DFT results

With r2SCAN meta-GGA, we obtain for the Σ17 (410)[001] symmetric tilt grain boundary in bcc Mo a minimum Mo-Mo distance of 2.54 angstrom.